Hf3Nb3Sb2 [R32] by r2SCAN+rVV10 → bulk elastic modulus 149 GPa
La4Ir6O19 [I23] by r2SCAN meta-GGA → bulk elastic modulus 136 GPa
AgO2Y [R-3m] by r2SCAN meta-GGA → bulk elastic modulus 116 GPa
Nd6O12W [R-3] by r2SCAN meta-GGA → bulk elastic modulus 142 GPa
Cu5Li2S5 [C2] by r2SCAN meta-GGA → bulk elastic modulus 80 GPa
Al2CaPt2 [I4/mmm] by r2SCAN meta-GGA → bulk elastic modulus 111 GPa
NbO4Sc [P21212] by r2SCAN meta-GGA → bulk elastic modulus 189 GPa
Hf3N4Ti [Pm-3m] by GGA-PBEsol → bulk elastic modulus 285 GPa
AlGe2LaO9Sr2 [P3m1] by r2SCAN meta-GGA → bulk elastic modulus 197 GPa
ZnAlSbSe [Pmn21] by r2SCAN+rVV10 → bulk elastic modulus 59 GPa
Ga2O3 [Cmc21] by r2SCAN meta-GGA → bulk elastic modulus 60 GPa; vs expt.: Ga2O3 (β, C2/m): bulk modulus 202 GPa
Hf2N2O [P-3c1] by r2SCAN meta-GGA → bulk elastic modulus 221 GPa
Hf2NY [P63/mmc] by r2SCAN meta-GGA → bulk elastic modulus 107 GPa
AgCu3P8 [P21/c] by GGA-PBEsol → bulk elastic modulus 97 GPa
BiCa3SrTe3 [Pm-3m] by r2SCAN meta-GGA → bulk elastic modulus 36 GPa
CaO6Pt3 [Immm] by r2SCAN meta-GGA → bulk elastic modulus 209 GPa